According to DFT-r2SCAN, Nb2InB (R-3m) has a volume-normalised absorption cross-section of a small spherical particle in water over 400–700 nm of 9.7 μm²/μm³ and a volume-normalised absorption cross-section of a small spherical particle in water over 700–1350 nm of 4.7 μm²/μm³. According to DFT-r2SCAN, tetragonal InAu₃Ca₂Ge₄ (P-4m2, tetragonal) has a volume-normalised absorption cross-section of a small spherical particle in water over 400–700 nm of 14 μm²/μm³ and a volume-normalised absorption cross-section of a small spherical particle in water over 700–1350 nm of 6.8 μm²/μm³.